DFT-r2SCAN run on TiVMnCo (P4mm) finished: field gradient Vzz (Ti) = 0.45 ×10²¹ V/m², field gradient's asymmetry (Ti) = 0.00, quadrupole coupling size (Ti) = 2.66 MHz, highest NQR line (Ti) = 0.570 MHz, field gradient Vzz (V) = 0.95 ×10²¹ V/m², field gradient's asymmetry (V) = 0.00